DFT results

[TASK] near-interfacial V_O defect with one H atom added, a-Al2O3 on a-InGa3Zn2O8, 1.1 Å into the amorphous InGa3Zn2O8 from interface 1 (remark: one site in one model; one charge is only metastable; the glass itself may hold the carrier; the passivant doesn't stay bonded at the defect; includes a wider rearrangement of the stack; an unsure charge correction; the same calculation in HSE06 missed its lab check): transition level above valence band of amorphous InGa3Zn2O8 (+3/+2) = 3.57 eV